Task: estimate the r2SCAN+rVV10 result for a BaSrZrSnO6(001) slab (P4/nmm, no. 129).
Answer: specific surface energy 1.33 J/m2